Computed values

At the DFT-HSE06 level, a (110) slab of Mg₃BN₃ (P4/mmm) (6.5 Å thick film) shows a theoretical Eg of 1.65 eV. At the HISS level, a (110) slab of CoAgCu₄ (P4mm) (7.3 Å thick film) shows a theoretical Eg of 0.00 eV. According to DFT-r2SCAN, the (010) surface of Y2IrSi (Amm2) (6.2 Å film) has a theoretical Eg of 0.00 eV. At the DFT-HSE06 level, a (010) slab of Ag₂In₂GeO₆ (C2/m) (9.5 Å thick film) shows a theoretical Eg of 1.70 eV. At the DFT-r2SCAN level, a (110) slab of Y₃ZnGa₂ (P4/mmm) (9.9 Å thick film) shows a theoretical Eg of 0.00 eV. At the DFT-HSE06 level, a (010) slab of TiSnSb (Fddd) (12.1 Å thick film) shows a theoretical Eg of 0.00 eV. According to DFT (LDA), CaZnGe (P-6m2) has a theoretical Eg of 0.00 eV. According to DFT-HSE06, Pt₈Pd (I4/mmm) has a theoretical Eg of 0.00 eV.